DFT results

MS0 predicts that rhombohedral Pb4 Sn3 Te7 in R3m, No. 160 has a calculated band gap of 0.4 eV.

DFT (r2SCAN) gives rhombohedral Ca3 Cu7 Mg1 Zn1 in R3m, No. 160 a lattice constant a of 5.267 Å, a lattice constant c of 25.23 Å, a density of 5.381 g/cm³ and a mean distance to the nearest neighbour of 2.675 Å.